Simulation summary

With ωB97X-D3(BJ), we obtain for gaseous W(NH2)⁻ (quintet, anion of: amidotungsten) a charge on the W atom from Hirshfeld population analysis (HPA) of -0.68 e, a sum of Hirshfeld atomic charges in the amido ligand of -0.32 e, a Hirshfeld spin population on the W atom of 3.90 and a Hirshfeld-integrated spin density on the amide (NH2) ligand of 0.10.
With ωB97X-D3(BJ), we obtain for gaseous WOCl4(C2H4)⁺ (doublet, rearranged, cation of: tetrachloro(ethylene)oxotungsten) a charge on the W atom from Hirshfeld population analysis (HPA) of 0.73 e, a charge on the O atom from Hirshfeld population analysis (HPA) of -0.19 e, a least positive Hirshfeld partial charge among the chlorine atoms of -0.01 e, a max. Hirshfeld charge on one Cl atom of 0.06 e, a Hirshfeld spin population on the W atom of 0.01 and a Hirshfeld spin population on the O atom of 0.00.
Calculations on gaseous WSCl⁻ (triplet, anion of: chlorosulfidotungsten) with ωB97X-D3(BJ) (remark: a ground state's spin is unsure) yield a charge on the W atom from Hirshfeld population analysis (HPA) of -0.18 e, a charge on the S atom from Hirshfeld population analysis (HPA) of -0.48 e, a charge on the Cl atom from Hirshfeld population analysis (HPA) of -0.33 e, a Hirshfeld spin population on the W atom of 2.09, a Hirshfeld spin population on the S atom of -0.10 and a Hirshfeld spin population on the Cl atom of 0.01.
Calculations on gaseous W(OMe)3 (name: trimethoxotungsten) with ωB97X-D3(BJ) yield a charge on the W atom from Hirshfeld population analysis (HPA) of 0.34 e, a lowest Hirshfeld charge on a single methoxo ligand of -0.16 e, a highest net Hirshfeld charge of any OCH3 ligand of -0.09 e, a Hirshfeld spin population on the W atom of 0.88, a min. Hirshfeld spin population of one OCH3 group of 0.02 and a highest Hirshfeld spin population on any one OMe ligand of 0.09.
With ωB97X-D3(BJ), we obtain for gaseous WO2H⁺ (singlet, cation of: hydridodioxotungsten) a charge on the W atom from Hirshfeld population analysis (HPA) of 1.28 e, a net charge on each O atom from Hirshfeld population analysis of -0.15 e and a charge on the H atom from Hirshfeld population analysis (HPA) of 0.02 e.
Calculations on gaseous W(N2) (name: (dinitrogen)tungsten) with ωB97X-D3(BJ) (remark: a ground state's spin is unsure) yield a charge on the W atom from Hirshfeld population analysis (HPA) of -0.02 e, a Hirshfeld charge on the dinitrogen ligand of 0.02 e, a Hirshfeld spin population on the W atom of 3.52 and a Hirshfeld spin population on the dinitrogen ligand of 0.47.
With ωB97X-D3(BJ), we obtain for gaseous WSCl3 (name: trichlorosulfidotungsten) a charge on the W atom from Hirshfeld population analysis (HPA) of 0.46 e, a charge on the S atom from Hirshfeld population analysis (HPA) of -0.13 e, a least positive Hirshfeld partial charge among the chlorine atoms of -0.12 e, a max. Hirshfeld charge on one Cl atom of -0.09 e, a Hirshfeld spin population on the W atom of 0.76 and a Hirshfeld spin population on the S atom of 0.00.
Calculations on gaseous WCl2Br⁻ (quintet, anion of: bromodichlorotungsten) with ωB97X-D3(BJ) yield a charge on the W atom from Hirshfeld population analysis (HPA) of 0.10 e, a least positive Hirshfeld partial charge among the chlorine atoms of -0.37 e, a max. Hirshfeld charge on one Cl atom of -0.34 e, a charge on the Br atom from Hirshfeld population analysis (HPA) of -0.39 e, a Hirshfeld spin population on the W atom of 3.52 and a lowest Hirshfeld spin population (Nα − Nβ) on one Cl atom of 0.14.